{"formula": "Li2HCl", "sg": "R-3m", "case": "+2% uniaxial strain along [1-100]", "xc": "GGA-PBEsol", "a [angstrom]": 3.371, "c-axis lattice parameter [angstrom]": 15.91, "crystallographic density D_x [g/cm³]": 1.625, "average nearest-neighbor distance [angstrom]": 2.272, "d_min(H–first shell) [angstrom]": 2.216, "d_max from H to its first coordination shell [angstrom]": 2.327}
{"formula": "ordered GeSe0.75Te0.25", "sg": "Pm", "xc": "r2SCAN+rVV10", "a [angstrom]": 4.583, "lattice parameter b [angstrom]": 3.890, "c-axis lattice parameter [angstrom]": 11.14, "crystallographic density D_x [g/cm³]": 5.476, "average nearest-neighbor distance [angstrom]": 2.572, "β angle of the conventional unit cell [degrees]": 90.26}